Computed values

## LiTaO2 [P63/mmc]
r²SCAN for the defects, against the other code's G0W0 band edges results
depth of the n-type pinning level below the G₀W₀ quasiparticle CBM: 1.18 eV

## orthorhombic perovskite SrZrO3 [Pnma]
r²SCAN for the defects, against the other code's G0W0 band edges results
depth of the n-type pinning level below the G₀W₀ quasiparticle CBM: -0.17 eV

## K2TeO3 [P-3]
r²SCAN for the defects, against the other code's G0W0 band edges results
depth of the n-type pinning level below the G₀W₀ quasiparticle CBM: 1.26 eV